Calculated properties

Q: What does DFT-PBEsol give for a Sn-for-P substitution (SnP) (next to 4 In) in ordered In0.4Al0.6P (I-4m2, #119) (1 in 25)?
A: The ΔE_sub is 2.05 eV.

Task: estimate the hybrid DFT (HSE06) result for the (100) surface of In3PAs2 (I-4m2) (6.4 Å film).
Answer: EA 4.29 eV

Q: What does DFT-PBEsol give for the Co-Zn-Al compound Co2ZnAl3 (P4/mmm, #123)?
A: The lowest optical phonon frequency at Γ (imaginary shown as negative) is 113.8 cm⁻¹.

Q: What does hybrid DFT (HSE06) give for the (100) surface of yttrium bismuth selenide (YBiSe) (P4/nmm, #129) (8.4 Å film)?
A: The computed bandgap is 0.94 eV.

Q: What does v2-sregTM give for BaScTe3 (P-1)?
A: The computed largest gap near EF is 1.116 eV and the computed ε(lowest unoccupied) − ε(highest occupied) is 1.116 eV.

Task: estimate the DFT-PBEsol result for a neutral Co vacancy (VCo) in Ti-Cr-Co compound Ti2CrCo (P4/mmm, #123) (32-atom cell).
Answer: D(E) averaged from about 0.4 eV below to about 0.4 eV above EF 1.037 states/eV per atom, spin polarization near EF -0.13 %, total spin moment per cell 0.116 μB and highest spin magnetic moment among all atomic sites 0.079 μB

Q: What does vdW-DF-C09 give for a Nb-for-Ta substitution (NbTa) (next to 2 Ir and 6 W) in Ta-W-Ir compound Ta4W3Ir (Pmmm, #47) (1 in 16) (remark: doubtful: it includes the strain energy of another functional's geometry)?
A: The ΔE_sub is 0.16 eV.

Q: What does DFT-PBEsol give for CoAuIn (P3m1) (remark: without LO-TO splitting)?
A: The maximum zone-center phonon frequency (no LO-TO splitting) is 184 cm⁻¹.

Q: What does r2SCAN+D3(BJ) give for an isolated sheet of Janus SnSSe (1 layer)?
A: The average electron effective mass is 0.34 mₑ.

Task: estimate the MS-B86bl result for Bi substituting for Si in BaCaCu2Si2 (P-3m1) (1 in 8) (remark: doubtful).
Answer: D(E) averaged from about 0.4 eV below to about 0.4 eV above EF 0.511 states/eV per atom

Task: estimate the r2SCAN+D3(BJ) result for TaHfS2Se2 (P2/m, #10).
Answer: atomic volume 22.0 Å³/atom

Task: estimate the DFT-PBEsol result for AgNa2I2Cl (Immm, #71).
Answer: theoretical density 4.397 g/cm³, mean nearest-neighbor separation 2.836 Å, average distance d_avg from Cl to the 6 nearest atoms 2.891 Å and average distance d_avg from I to the 6 nearest atoms 3.115 Å

Task: estimate the TASK result for a neutral P vacancy (VP) (next to 4 Al) in indium aluminum phosphide (InAl5P6) (C222, #21) (24-atom cell).
Answer: total spin moment per cell 1 μB and highest spin magnetic moment among all atomic sites 0.086 μB

Task: estimate the DFT-PBEsol result for lithium iron carbide (LiFe3C) (Pm-3m, #221).
Answer: elastic constant C44 65.93 GPa, highest spin magnetic moment among all atomic sites 1.748 μB, polycrystalline Poisson's ratio ν (Hill average) 0.302, longitudinal sound velocity vl (polycrystalline) 7.273 km/s, polycrystalline transverse sound velocity 3.870 km/s and Debye temperature from elastic wave velocities 589.7 K

Q: What does DFT-PBEsol give for a neutral F interstitial defect (F_i) in barium titanium aluminum oxide (BaTi2AlO6) (Cm, #8) (30-atom cell, from the pure elements)?
A: The energy of formation is -1.54 eV.

Task: estimate the N12-SX result for a (001) film of In2HfO5 (about 11 Å thick (on the ordered crystal's own axes), with Ga for the outermost In).
Answer: computed Eg (direct) 3.974 eV

Q: What does r2SCAN+D3(BJ) give for NaBH3 (P-1, #2)?
A: The atomic volume is 9.1 Å³/atom.

Q: What does optB88-vdW give for a Ge-for-In substitution (GeIn) in niobium indium gallium boride (Nb4InGaB2) (P-6m2, #187) (1 in 4) (remark: doubtful: it includes the strain energy of another functional's geometry)?
A: The ΔE_sub is -0.23 eV.

Q: What does DFT (r2SCAN) give for the (100) surface of yttrium copper sulfide (YCuS2) (Pnma, #62) (13.3 Å film)?
A: The computed Eg (direct) is 2.095 eV.

Task: estimate the DFT (r2SCAN) result for a neutral Zn vacancy (VZn) (next to 7 Ca, 1 Sr and 6 Zn) in Sr-Ca-Zn compound SrCa5Zn6 (C2/m, #12) (36-atom cell).
Answer: D(E) averaged from about 0.4 eV below to about 0.4 eV above EF 0.656 states/eV per atom

Q: What does PET-OMAD-S (machine-learned potential) give for the (110) surface of Ti-Ru-Rh-Al compound TiRuRhAl (F-43m, #216) (4.3 Å film)?
A: The surface formation energy is 2.33 J m⁻².

Task: estimate the DFT-PBEsol result for a neutral Cs vacancy (VCs) (site 2 of 2) in cesium carbide (CsC) (P31m, #157) (36-atom cell).
Answer: avg. 1NN radial relaxation around the defect (+ outward, − inward) 0.366 Å and greatest distance moved by any host atom 0.644 Å

Task: estimate the hybrid DFT (HSE06) result for a (001)-oriented film of Y-Fe-Sn compound YFe4Sn6 (about 9 Å thick (on the ordered crystal's own axes)).
Answer: computed bandgap 0.00 eV

Task: estimate the DFT (r2SCAN) result for barium vanadium trisulfide (BaVS3) (Cmc21, #36) (remark: doubtful: this method may have relaxed the cell to another structure than the given one).
Answer: highest spin magnetic moment among all atomic sites 0.968 μB

Task: estimate the DFT (r2SCAN) result for a neutral Fe-on-Pt antisite in MoFe4Pt (F-43m) (24-atom cell, from the pure elements) (remark: doubtful).
Answer: energy of formation 1.32 eV

Q: What does LAK give for a neutral H vacancy (VH) (site 1 of 3) in KH3O2 (P21/c, #14) (24-atom cell)?
A: The total spin moment per cell is 1 μB and the highest spin magnetic moment among all atomic sites is 0.515 μB.

Q: What does r2SCAN-L give for NbTi2CN2(001) surface (I4/mmm, #139) (12.8 Å film) (remark: doubtful: it includes the strain energy of another functional's geometry)?
A: The surface formation energy is 1.37 J m⁻².

Q: What does DFT-PBEsol give for ScHfZnIn (P4mm)?
A: The computed bandgap is 0.00 eV.

Q: What does DFT (r2SCAN) give for the (100) surface of strontium niobium oxide (Sr2NbO4) (I4/mmm, #139) (4.0 Å film)?
A: The mean nearest-neighbor separation is 2.050 Å, the slab thickness d between the centres of the outermost atoms is 3.888 Å and the smallest interatomic separation is 1.793 Å.

Task: estimate the HISS result for neutral Ge on the Sb site (GeSb) in Au2GeSb (R-3m, #166) (28-atom cell).
Answer: D(E) averaged from about 0.4 eV below to about 0.4 eV above EF 0.382 states/eV per atom

Q: What does hybrid DFT (HSE06) give for neutral As on the In site (AsIn) (site 3 of 4) in Al2In4N5As (Cm, #8) (36-atom cell)?
A: The D(E) averaged from about 0.4 eV below to about 0.4 eV above EF is 0.059 states/eV per atom.

Task: estimate the hybrid DFT (HSE06) result for the (110) surface of zinc hafnium nitride (ZnHfN2) (I-42d, #122) (6.6 Å film).
Answer: ionization potential (IP) 4.42 eV